Simulation summary

| crystal | symmetry | method | D(E) averaged from about 0.2 eV below to about 0.2 eV above EF [states/eV per atom] | spin polarisation of the electronic states near the Fermi level [%] | highest spin magnetic moment among all atomic sites [Bohr magnetons] |
|---|---|---|---|---|---|
| VPtS₄ | No. 10 | LDA (VWN) | 0.437 | 71.72 | 0.997 |